DFT results

| compound | symmetry | system | functional | remark | result |
|---|---|---|---|---|---|
| YZrGe | P4/nmm, #129 | - | WC | - | N(E) within ~0.2 eV of E$_{F}$ 0.892 states/eV per atom |
| ordered TiS$_{1.25}$Se$_{0.75}$ | Pm, #6 | - | rVV10 | without LO-TO splitting | highest-frequency Γ mode without LO–TO splitting 354 1/cm |
| cubic CsYbCl$_{3}$ | - | +1.6% uniaxial strain parallel to [110] | DFT (PBEsol) | without LO-TO splitting | highest-frequency Γ mode without LO–TO splitting 243 1/cm |
| ordered Ga$_{0.2}$In$_{0.8}$P$_{0.4}$As$_{0.6}$ | Imm2, #44 | +2% biaxial strain parallel to (001) | DFT-LDA | - | mean atomic volume 25.8 Å^3/atom |
| ordered Mg$_{0.5}$Hg$_{0.5}$Se$_{0.75}$Te$_{0.25}$ | P3m1, #156 | +1% biaxial strain parallel to (0001) | HSE06 hybrid DFT | - | calculated energy band gap 0.82 eV |
| CsScS2 | R3m | - | r2SCAN meta-GGA | - | static relative permittivity 13.9 |
| La2ZnPdO6 | R-3 | - | HSE06 hybrid DFT | - | ΔH$_{f}$ -2.23 eV per atom |
| ordered BaS$_{0.2}$Se$_{0.8}$ | Immm, #71 | +1.6% uniaxial strain parallel to [010] | DFT (PBEsol) | - | strain energy E$_{s}$ 2.329 meV per atom; uniaxial stress (tension positive) 1.312 GPa |
| TlCoCl$_{3}$ (thallium cobalt trichloride) | P6$_{3}$/mmc, #194 | -1.6% biaxial strain parallel to (10$\bar{1}$0) | DFT (PBEsol) | - | mean atomic volume 22.2 Å^3/atom |
| ScAlO3 | R3c | - | DFT (PBEsol) | - | Debye characteristic temperature from elastic data 780.3 K |
| Mn$_{2}$CoZn | P4mm, #99 | 5 GPa | HSE12s | - | N(E) within ~0.2 eV of E$_{F}$ 0.210 states/eV per atom; spin polarization near E$_{F}$ 2.78 %; max. atomic spin moment m$_{s}$ 4.566 μ_B |
| ZnInGaTe4 | I-4 | - | DFT (PBEsol) | - | polycrystalline transverse sound velocity 1.793 km s⁻¹; Debye characteristic temperature from elastic data 188.8 K |